DFT results

Sc2YInN4 (space group Pmm2, No. 25); GGA-PBEsol; mean electron mass: 0.25 m_e
In2GaP3 (space group I-4m2, No. 119), -1% equibiaxial strain in (001); SevenNet-0 (machine-learned potential); volume: 24 Å³/atom